At the PBEsol level, InPbO3 (P-31m, No. 162) shows a bulk modulus of 61 GPa.

According to LDA, H5NI2 (Imm2, No. 44) has a bulk modulus of 15 GPa.

According to PBEsol, Mg4RhAu (P4/mmm, No. 123) has a bulk modulus of 69 GPa.

According to rVV10, Pt4Te3SSe4 (Cm) has a bulk modulus of 52 GPa.

According to rVV10, ordered In1.5Ga0.5Te5 (Cm, No. 8) has a bulk modulus of 21 GPa.

According to PBEsol, SnTaSbO6 (C2, No. 5) has a bulk modulus of 110 GPa.

At the PBEsol level, Fe3Ni3Sb2As (P-6, No. 174) (remark: not the ground state) shows a bulk modulus of 116 GPa.

At the PBEsol level, CsAgCdTe2 (I-4m2) shows a bulk modulus of 24 GPa.

At the SevenNet-l3i5 (machine-learned potential) level, BaScAl (P4/nmm, No. 129) (remark: doubtful: it relaxed to a cell whose proportions differ from the given one's by over 8%) shows a bulk modulus of 27 GPa.

According to MACE-MPA-0 (machine-learned potential), NiAg4Sn (C2/m) (remark: doubtful: it relaxed to a cell whose proportions differ from the given one's by over 8%) has a bulk modulus of 81 GPa.

At the PBEsol level, ordered Sc2In0.5Ga0.5N (P-6m2, No. 187) shows a bulk modulus of 112 GPa.

At the SevenNet-0 (machine-learned potential) level, CdB2GeO6 (R-3, No. 148) shows a bulk modulus of 135 GPa.